We ran GGA-PBEsol on Mg3 O6 Y2 in R3m and found that its atomic volume is 13.6 Å3/atom.